Simulation summary

Formula & Space group & Case & Method & Remark & Result \\
\hline
SeOF2(s) & - & molecular crystal, space group Pca21, 4 formula units per primitive cell & r2SCAN-D4//rev-vdW-DF2 & the same calculation in rev-vdW-DF2 missed its lab check on differences between like compounds; the crystal's bond lengths may be wrong, to judge by measurements & ΔE_sub (static, no vibrations) 71.8 kJ/mol; enthalpy of sublimation at 298 K 67.1 kJ/mol; D4 London dispersion contribution to the sublimation energy (no vibrations) 18.5 kJ/mol \\
non-crystalline La2Si2O7 & - & reaction Si-O + CH3OH → Si-OCH3 + H-O of one molecule with one Si-O bond, at one 1.63 Å bond picked for a low transition state and for a low product, with the attacked Si bonded to 4 O, and the leaving O to 1 Si and 2 La at angles of 100° and 130° to the bond, in the product & r2SCAN+rVV10 & a learned potential made the glass; other bonds change too & interatomic distance from the attacked Si center to the leaving-group O 3.16 angstrom; internuclear distance r between the attacked silicon and the oxygen of the attacking molecule 1.68 angstrom; distance d(O–H) between the molecule's O and the H being transferred 3.29 angstrom; d(O_leaving–H_transferred) 0.98 angstrom \\
monoclinic scandium aluminum nitride ScAl7N8 & Cm & interstitial Ag, ordered phase of the alloy & DD-RSH-CAM & - & r_min(Ag–N), charge state q = +3 2.05 angstrom; r_min(Ag–N), charge state q = +2 1.99 angstrom; r_min(Ag–N), charge state q = +1 2.05 angstrom; r_min(Ag–N), charge state q = -1 2.13 angstrom; r_min(Ag–N), charge state q = -2 2.18 angstrom \\
amorphous SiO2 with 4.1 OH per nm² & - & band of the antisymmetric C-H stretch of CH3 bonded to N (the higher in wavenumber of 2 such; 2 modes per cell) at the reacting site before the step O-H* + (O)2Hf(C5H5)(NMe2)* → (O)3Hf(C5H5)* + HNMe2 (earlier: HfCp(NMe2)3 binds at O-H and loses NMe2 as HNMe2, then the grafted group loses NMe2 as HNMe2 to another O-H), 1.5 nm² cell & PBEsol & such values missed their lab check in r2SCAN+rVV10; one small patch, and a learned potential made the glass & intensity-weighted centroid of the harmonic frequencies 3000 cm⁻¹ \\
SiI3N(C(CH3)(NCH3))(CH3) adsorbed on Ni/Si-terminated NiSi(010) (axes b < a < c) & - & - & r2SCAN+rVV10//rev-vdW-DF2 & the same calculation in rev-vdW-DF2 missed its lab check; a lower, chelated state may have been missed & adsorbate binding energy (negative = attractive) -2.28 eV; E_form relative to CH4, NH3, SiH4, HI and H2 gases 0.06 eV \\
SiHI2 on the Co/Si-terminated (100) facet of CoSi after preadsorption of 1.9 Cp rings per nm² & - & slab area 1.56 × 10⁻¹⁴ cm² per cell & rev-vdW-DF2 & this method missed its lab check on clean surfaces & formation energy relative to HI(g), SiH4(g) and H2(g) -3.61 eV \\
tetragonal hafnium silicate & I4_1/amd & diffusion of interstitial Fe, path: the lowest for long-range travel along one line, charge 0 & r2SCAN & not checked against measurements & E_mig 0.43 eV; volume of migration, defined as +∂Em/∂p 1.4 Å^3 \\
CH2C(CH)NH2 on Al/Cu-terminated θ-CuAl2(101) & - & - & rev-vdW-DF2 & the surface itself rearranges & net Bader charge of the adsorbate -1.24 e; adsorption-induced work function change at a coverage of one adsorbate per 1.41 nm² -0.60 eV; maximum harmonic vibrational wavenumber of the adsorbate 3576 cm⁻¹ \\
rutile magnesium fluoride & P4_2/mnm & Bi-on-Mg substitution & G₀W₀@r2SCAN + r2SCAN relaxation energies & spin-orbit coupling matters here, and is left out; the host's gap may be too narrow; not converged with the cell's size; not checked against measurements & (0/+) defect level above the top of the valence band 8.59 eV; (−/0) defect level above the top of the valence band 10.05 eV; (2−/−) defect level above the top of the valence band 10.65 eV \\
solution-phase reaction H3PO4 + Hf(OH)3(OHfF3) → P(O)(OH)2(OHfF3) + Hf(OH)4 (solvent: water) & - & solutes in molecular (undissociated) form, 1 M in pure water, implicit solvation only & LC-ωPBE-D3(BJ)/SMD//B3LYP-D4 & checked against only a few measurements & free energy of reaction ΔGr (T = 25 °C) -1.4 kJ/mol \\
a-In-Zn-O (cation ratio In:Zn = 1:3) & - & Zn atom (bonded to 4 O; 3.66 Å from the defect) (the lower in coupling of 2 such) at interstitial H (charge +1; as a hydroxyl; nearest metals Zn at 2.3 Å, Zn at 2.4 Å, Zn at 2.5 Å, Zn at 2.8 Å and In at 3.3 Å) & r2SCAN & such values missed their lab check; a learned potential made the glass; includes a lasting rearrangement of the glass & ⁶⁷Zn quadrupole coupling C_Q (eQV_zz/h) -26.6 MHz; electric field gradient asymmetry parameter 0.40 \\
amorphous phase of InGaZnO4 (3 K/ps quench) & - & O atom (bonded to 3 In and 1 Ga; 2.95 Å from the defect) at an O vacancy with one H 3.4 Å away (charge -1; as H on metal; the missing O was bonded to 2 Ga and 2 Zn; the metals nearest to the vacant site are Zn at 1.3 Å, Zn at 1.6 Å, Ga at 2.3 Å, In at 2.8 Å and Ga at 3.2 Å) & r2SCAN & such values missed their lab check; a learned potential made the glass; it may ionize in a larger cell; metals trap two of the electrons, and in HSE06 such forms are almost never as stable as charge +1 & ¹⁷O NMR quadrupolar coupling parameter C_Q -2.54 MHz; electric field gradient asymmetry parameter 0.77 \\
HfH(NH) adsorbed on the Hf/N termination of HfN(100) & - & - & rev-vdW-DF2 & - & d_min(Hf–N), adsorbate Hf to surface N 2.06 angstrom; d_min(Hf_ads-Hf_surf) 3.06 angstrom; d_min(H–Hf), adsorbate H to surface Hf 2.02 angstrom; d_min(N–Hf), adsorbate N to surface Hf 2.15 angstrom; intra-adsorbate Hf–H bond length 2.10 angstrom; intra-adsorbate Hf–N bond length 1.98 angstrom \\
a-In-Ga-O (cation ratio In:Ga = 1:1) & - & Ga atom (bonded to 5 O at 1.84 to 2.18 Å), quenched sample no. 8, free of defects & r2SCAN & such values missed their lab check; a learned potential made the glass & ⁷¹Ga quadrupole coupling C_Q (eQV_zz/h) 15.6 MHz; electric field gradient asymmetry parameter 0.39 \\
H-elimination step cyclo[CH2CH2CH2CH2CH2CH2]* → cyclo[CH2CH2CH2CH2CH2CH]* + H* on an Ir(100) slab & - & - & harmonic transition-state theory on r2SCAN+rVV10//rev-vdW-DF2 & the same calculation in rev-vdW-DF2 missed its lab check on barriers & log10 kf(200 °C) in s⁻¹ 10.1; log10 kf(300 °C) in s⁻¹ 10.5; log10 kf(400 °C) in s⁻¹ 10.8; common logarithm of the rate constant of the back reaction in s⁻¹ per site, at 300 °C and unit coverages 5.7; log10 of the reactive sticking probability at 300 °C 0.0 \\
interstitial H near the interface of amorphous Al2O3 on ZnO(11-20) & - & 1.8 Å into the amorphous Al2O3 from interface 1, bonded to 1 O at charge +1, bonded to 1 Al at charge -1, Fermi level at the VBM of ZnO, against H2 molecules & HSE06 & one site in one model; not converged with the cell's size; not checked against measurements & E_form(q = +1) -3.14 eV \\
zinc blende GeSi & - & interstitial W, an ordered alloy, charge +1, spin 1/2, about C3v symmetry, nucleus: Ge with 4 Si at 2.40 Å, 4.92 Å from the atom with the most spin & PBEsol on HSE06 geometries & sensitive to the k-mesh & Voronoi atomic spin population ρ 0.036 electrons \\
ligand redistribution W(CH3)3Cl3(g) + Al(CH3)3(g) → W(CH3)4Cl2(g) + Al(CH3)2Cl(g) & - & - & ωB97M-V//ωB97X-D3(BJ) & - & Eckart tunnelling correction κ for the highest-energy TS at 100 °C 1; Eckart tunnelling correction κ for the highest-energy TS at 200 °C 1; Eckart tunnelling correction κ for the highest-energy TS at 300 °C 1; Eckart tunnelling correction κ for the highest-energy TS at 400 °C 1 \\
reaction AlI3* + CuI* → AlI4* + Cu* on Al/Cu-terminated η2-CuAl(001) (axes b < c < a) & - & - & rev-vdW-DF2 & this method puts whole depositions too far uphill & reaction energy for separately adsorbed reactants and products 0.39 eV \\
clean Cu(100) & - & ordered monolayer of the thiol C7H8S (R-SH → RS* + ½ H2, R = benzyl) & rev-vdW-DF2 & not checked against measurements; without the metal adatoms that real thiolates bind; a small difference, which magnifies errors & reaction energy per additional molecule as coverage goes from 3.94 to 4.51 nm⁻² (negative if favourable) -1.4 eV; reaction energy per additional molecule as coverage goes from 4.51 to 5.26 nm⁻² (negative if favourable) -0.9 eV \\
sapphire (alumina) & - & Ga-on-Al substitution complexed with a vacant O site, charge -1, spin 1/2, about C1 symmetry, nucleus: O with 3 Al at 1.75 to 1.85 Å, 2.56 Å from the atom with the most spin & DD-PBE0 on HSE06 geometries & - & isotropic part of the ¹⁷O hyperfine tensor -101 MHz; anisotropic part b of the ¹⁷O hyperfine interaction (A∥ = a_iso + 2b) -11.3 MHz; ¹⁷O quadrupole coupling constant 3.12 MHz; Voronoi atomic spin population ρ 0.081 electrons \\
diamond (carbon) & - & As-vacancy complex, spin magnetic moments of 2 and 1 μB in charge states +1 and 0, respectively & HSE06 + one-dimensional multiphonon theory & the carrier changes its orbital on the way; other routes probably dominate; such values missed their lab check badly, and real capture can be far faster & direct multiphonon hole capture cross-section at room temperature, charge state 0 6.1e-17 cm²; direct multiphonon hole capture cross-section at 150 K, charge state 0 8.2e-17 cm²; direct multiphonon hole capture cross-section at 450 K, charge state 0 5.8e-17 cm²; Cp (300 K, direct multiphonon capture, defect charge q = 0 before capture) 9.1e-10 cm³/s; activation energy of the hole capture cross section near 300 K for charge state 0 -0.01 eV \\
the aqueous cleavage of the Si-O bond of SiF-O at a corner of the prism Si6O9, on the edge between its two triangles, whose other corners bear H (a cluster model of SiO2) by HF2⁻ & - & 3 further explicit waters, etchant at 1 mol/L, associative path & ωB97M-V/SMD//B3LYP-D4 & this method missed its lab check & Gibbs free energy of the reactant complex relative to the separated reactants at 25 °C 29.8 kJ/mol; Gibbs free energy of the first transition state (Si-F bond formation) relative to the separated reactants at 25 °C 35.3 kJ/mol; free-energy difference at 25 °C (first intermediate, an adduct, minus separated reactants) 10.2 kJ/mol; ΔG(separated reactants → TS2) for Si–F bond formation with transfer of H at 25 °C 18.6 kJ/mol; relative free energy at 25 °C of the adduct formed as the second intermediate, with the sum of the isolated reactants set to zero 12.3 kJ/mol; Int3 adduct free energy vs. free reactants (25 °C) -2.8 kJ/mol \\
cyclo[C(CH3)(SiCl3)CHCHCHCH] adsorbed on Sc/Si-terminated ScSi(010) (axes c < a < b) & - & - & rev-vdW-DF2 & some starts fell apart, so it may be short-lived & d_min(Cl–Sc), adsorbate Cl to surface Sc 2.62 angstrom; d_min(C–Sc), adsorbate C to surface Sc 2.43 angstrom; longest C-C bond length in the adsorbate 1.57 angstrom; intra-adsorbate C–Si bond length 1.90 angstrom; longest Si–Cl bond in the adsorbed species 2.13 angstrom \\
monoclinic HfO2(-111) with hydroxyl coverages of 2.3 OH/nm² (terminal) and 2.3 OH/nm² (bridging) & - & reaction O-H* + CoCp2 → O-Co(C5H5)* + CpH (first ligand exchange), slab model with a 1.31 nm² lateral cell & r2SCAN+rVV10 & not checked against measurements & E_ads of the unreacted molecule (negative = bound) -1.02 eV; reaction energy at the most stable site found, from separated reactants to separated products -0.06 eV; reaction energy excluding product desorption (separated reactants to adsorbed products) -0.15 eV \\
amorphous SiOCN network in which 11% of the atoms are hydrogen (simulation cell Si40O40N18C10H14) & - & reaction Si-C + HCl → Si-Cl + H-C of one molecule with one Si-C bond, Si–C 2.02 Å, one bond taken as typical, target Si linked to 2 O and 2 C, outgoing C linked to 4 Si at 100°/110°/122° to the bond & PBE0-D3(BJ) on r2SCAN+rVV10 geometries & the glass is a bond-switching model & computed band gap Eg at Γ of the pristine host (no molecule present) 6.46 eV; computed band gap Eg of the simulation cell (Γ point, pre-reactive complex) 6.55 eV; computed HOMO–LUMO gap of the product cell at Γ 6.17 eV \\
OH-modified Si(111) with one Si–OH bond at every surface Si atom & - & band of the Mo-O stretch of O bonded to Mo and Si (mixed with the Si-O stretch of O bonded to Mo and Si; bend of OH bonded to Si; one mode per cell) at the reacting site after the step O-H* + MoO2Cl2 → O-MoO2Cl* + HCl, computational cell 1.2 nm² in area & r2SCAN+rVV10 & not checked against measurements; an idealized termination; the product may have lower forms & out-of-plane IR intensity per cell 140 km/mol \\
O3≡Si• dangling bond near the SiO2/Si0.75Ge0.25(001) interface, with the Si0.75Ge0.25 pseudomorphically strained to Si & - & 3.6 Å into the amorphous SiO2 from interface 2, total charge 0, reaction: Si• + HCl → Si-Cl + H & HISS & one path at one site in one model; an end point may not be fully relaxed; not checked against measurements & reaction energy referenced to isolated reactants, with the products fully separated -0.46 eV \\
fluorinated m-ZrO2(-111) with 18.0 F/nm² & - & ligand transfer F* + BBr3 → Br* + BFBr2, which hands Br to a top Zr atom (originally bonded to 5 F and 3 O), periodic surface cell, 1.33 nm² in area & rev-vdW-DF2//r2SCAN+rVV10 & not checked against measurements; the starting site has a lower form; the surface is metastable, as it has a lower form & adsorption energy E_ads prior to reaction, with negative values for exothermic adsorption -0.36 eV; reaction energy ΔE = E(separated products) − E(separated reactants) -0.22 eV; E(adsorbed products) − E(separated reactants) 0.15 eV \\
tetragonal strontium titanate & - & Al-on-Ti substitution complexed with a F-on-O substitution, charge 0, on the O site with 2 Ti at 1.96 Å and 4 Sr at 2.76 Å, atom: Al with 5 O at 1.85 to 1.91 Å and 1 F at 1.95 Å, part of the defect & r2SCAN & - & ground-state Bader charge of Al 2.52 e \\
a-Ga-Zn-O (cation ratio Ga:Zn = 5:1) & - & O atom (of a hydroxyl; neighbours Ga at 1.97 Å (which has 4 O), Ga at 2.22 Å (5 O), Zn at 2.22 Å (5 O); H at 0.972 Å; 0.97 Å from the defect) at interstitial H (charge -1; as a hydroxyl; nearest metals Ga at 2.2 Å, Zn at 2.5 Å, Ga at 2.5 Å, Ga at 2.7 Å and Ga at 3.1 Å) & HSE06 ΔSCF on r2SCAN geometries & a learned potential made the glass; metals trap two of the electrons; includes a lasting rearrangement of the glass; without the cell's charged background, about 0.2 eV higher per unit of positive charge & ΔEB(O 1s) with respect to the pristine-film O average 0.15 eV \\
the reaction SiH3Cl* → SiH2Cl* + H* on Si-terminated tetragonal MoSi2(112) precovered with 6.5 Br per nm² & - & 1.24 nm² cell & RPBE//rev-vdW-DF2 & the layer has a lower arrangement that the search missed; the barrier may be too high, as the path starts above the reactants' lowest state; the surface itself rearranges; the layer rearranges into a higher form than its reference, and a lower one may exist & transition-state energy referenced to the vapor-phase reactant 1.98 eV \\